Calculated properties

r²SCAN+D3(BJ) run on AuI₄K₅ [I4/mmm, tetragonal] finished: frequency of the lowest Γ-point optical mode (negative values denote imaginary frequencies) = 15.84 1/cm, mean clamped-ion dielectric constant = 2.965, direction-averaged n(0) = 1.722, birefringence (ne − no) = -0.008
r2SCAN run on MnO₃Pb [R3̄, rhombohedral] finished: frequency of the lowest Γ-point optical mode (negative values denote imaginary frequencies) = 85.44 1/cm
PET-MAD-S 1.6 (machine-learned potential) run on ordered ZrIn₀.₅Al₀.₅ [P4/mmm, tetragonal], biaxially strained by -0.5% in the (100) plane finished: frequency of the lowest Γ-point optical mode (negative values denote imaginary frequencies) = 101.8 1/cm
PET-OMAD-S (machine-learned potential) run on Se₅Sn₄Sr [Immm, orthorhombic], ε = -3% along [010], all other strain components zero finished: frequency of the lowest Γ-point optical mode (negative values denote imaginary frequencies) = 39.96 1/cm
PBEsol run on Li₃PSSe₃ [Cm, monoclinic] finished: frequency of the lowest Γ-point optical mode (negative values denote imaginary frequencies) = 51.60 1/cm, mean clamped-ion dielectric constant = 5.181, direction-averaged n(0) = 2.276
PBEsol run on FeB-type SiTi [Pnma, orthorhombic], +1% (001) biaxial strain, out-of-plane dimension fixed finished: frequency of the lowest Γ-point optical mode (negative values denote imaginary frequencies) = 169.5 1/cm
optPBE-vdW run on B2 AlRh, biaxially strained by -1% in the (111) plane finished: frequency of the lowest Γ-point optical mode (negative values denote imaginary frequencies) = 258.8 1/cm
vdW-DF2 run on B20 NiSi [P2₁3, cubic] finished: frequency of the lowest Γ-point optical mode (negative values denote imaginary frequencies) = 89.47 1/cm
SevenNet-l3i5 (machine-learned potential) run on C₂F₂NaO₆Rb₅ [Pm, monoclinic] finished: frequency of the lowest Γ-point optical mode (negative values denote imaginary frequencies) = -67.30 1/cm
r²SCAN+rVV10 run on Al₂Ga₂Se₃Te₃ [Cm, monoclinic], keeping the Ga₂Al₂Te₃S₃ lattice finished: frequency of the lowest Γ-point optical mode (negative values denote imaginary frequencies) = 39.70 1/cm
r2SCAN run on AlB₄N₄P [R3m, rhombohedral], +2.4% [112̄0]/[11̄00] shear strain finished: frequency of the lowest Γ-point optical mode (negative values denote imaginary frequencies) = 169.4 1/cm
PBEsol run on MnNi3S4 [P-43m], -1.5% biaxial strain in the (110) plane finished: frequency of the lowest Γ-point optical mode (negative values denote imaginary frequencies) = 118.2 1/cm
PBEsol run on V2Pd8NiRu [C2/m], +1.6% uniaxial strain along [010] finished: frequency of the lowest Γ-point optical mode (negative values denote imaginary frequencies) = -58.81 1/cm
PBEsol run on Ru₂WZn [P4/mmm, tetragonal] finished: frequency of the lowest Γ-point optical mode (negative values denote imaginary frequencies) = 112.7 1/cm
PBEsol run on ordered In₀.₁₂₅Ga₀.₈₇₅Sb [R3m, rhombohedral] finished: frequency of the lowest Γ-point optical mode (negative values denote imaginary frequencies) = 22.03 1/cm, average lattice thermal conductivity at 300 K = 13.31 W/m-K, lattice thermal conductivity κ⊥ (normal to c) at 300 K = 14.63 W/m-K, lattice thermal conductivity parallel to c (300 K) = 10.66 W/m-K, Tr(κL)/3 at 300 K with zero isotopic mass variance = 13.52 W/m-K; vs lab value: In0.125Ga0.875Sb (alloy, F-43m): thermal conductivity = 0.08 W/(cm K) (polycrystal, 300 K)
HSE06 run on Ge₂Pb₂SSeTe₂ [Pm, monoclinic] (remark: doubtful: the cells may differ in a second way, such as a distortion that only some of them made, so their differences needn't come from the stated change) finished: frequency of the lowest Γ-point optical mode (negative values denote imaginary frequencies) = 39.72 1/cm
Stillinger-Weber (force field) run on CdZn3Se2Te2 [R3m], +0.75% uniaxial strain along [11-20] finished: frequency of the lowest Γ-point optical mode (negative values denote imaginary frequencies) = 44.25 1/cm
r2SCAN run on MgAg2SnS4 [P-42m], -3% biaxial strain in the (001) plane, other dimensions held finished: frequency of the lowest Γ-point optical mode (negative values denote imaginary frequencies) = 12.00 1/cm
PET-OMat-S (machine-learned potential) run on Sr2AuNi2 [Immm] finished: frequency of the lowest Γ-point optical mode (negative values denote imaginary frequencies) = 79.45 1/cm
r2SCAN run on MgMoN2 [P63/mmc], +2.4% biaxial strain in the (11-20) plane, other dimensions held finished: frequency of the lowest Γ-point optical mode (negative values denote imaginary frequencies) = 108.6 1/cm
PBEsol run on Al₂Ga₃P₂Sb₃ [R3m, rhombohedral] finished: frequency of the lowest Γ-point optical mode (negative values denote imaginary frequencies) = 34.50 1/cm
r²SCAN+D3(BJ) run on monoclinic NO₂, at p = 2 GPa finished: frequency of the lowest Γ-point optical mode (negative values denote imaginary frequencies) = 62.63 1/cm
r2SCAN run on AsIPb₂ [R3̄m, rhombohedral] finished: frequency of the lowest Γ-point optical mode (negative values denote imaginary frequencies) = 43.49 1/cm
PET-OMat-S (machine-learned potential) run on Ag₂SSe₃SiZn [Cm, monoclinic] finished: frequency of the lowest Γ-point optical mode (negative values denote imaginary frequencies) = 41.81 1/cm